Calculated properties

Formula	Space group	System	Theory	Remark	Ionization energy [eV]
Mo2SeTe3	Cm	sheet, 3 layers	rVV10	doubtful	5.2